When a Ga atom (bonded to 4 O; 3.33 Å from the defect) at an O vacancy (charge +2; the missing O was bonded to 1 In, 1 Ga and 1 Zn; nearest metals Zn at 2.0 Å, In at 2.3 Å, Ga at 2.9 Å, Zn at 3.2 Å and Ga at 3.3 Å) in reduced-density amorphous InGaZnO4 (ρ = 4.75 g cm⁻³) is calculated with r²SCAN (remark: not checked against measurements; a learned potential made the glass; without the cell's charged background, about 0.2 eV higher per unit of positive charge; with the core hole its sign may differ), the initial-state Ga 1s binding-energy shift (relative to its element's mean in the defect-free film) is 0.41 eV and the initial-state Ga 1s binding-energy shift (relative to the same atom without the defect) is 0.48 eV.